Calculated properties

compound  symmetry  system  theory  specific surface energy [J/m²]
CsSO$_{3}$F  #14  (010)-oriented surface, outermost layer OF, subsurface Cs  r2SCAN  0.15
DyCuAs2  P4/nmm  (001) surface, ending in half a plane of As over Dy  r2SCAN  1.07
Ti$_{5}$C$_{4}$N  #166  (10$\bar{1}$10)-oriented surface, outermost layer Ti$_{5}$C$_{4}$N, subsurface Ti$_{5}$C$_{4}$N  r2SCAN  1.67
LaSiAs$_{3}$  #33  (100)-oriented surface, outermost layer 2 As, subsurface Si  r2SCAN  0.63
C7H8BNO2  P212121  (011) surface, ending in H (out of CH2) over 2 H (out of CH3O), CH, CH, CHO (out of CH3O), 2 H, HO, C, C, CH (out of CH2) and CHB  r2SCAN+rVV10  0.15
pre-perovskite TiPbO$_{3}$  -  (110)-oriented surface, outermost layer Pb, subsurface O  r2SCAN  0.40
B19 PtTi  #51  (001)-oriented surface, outermost layer Ti, subsurface Pt  r2SCAN  1.88
C28H22CuN8O6  P-1  (010) surface, ending in half a plane of H over H  r2SCAN+rVV10  0.20